| crystal | space group | theory | result |
|---|---|---|---|
| In3ScS6 | R3, rhombohedral | r2SCAN+rVV10 | density 4.43 g/cm³; energy above competing phases 29 meV/atom; cohesive energy 4.17 eV/atom |
| FeV2O6 | C2/c | r2SCAN+U, with HSE06's ε∞ | highest vibration at Γ, with the longitudinal shift 1011 cm⁻¹; largest principal refractive index 2.11 |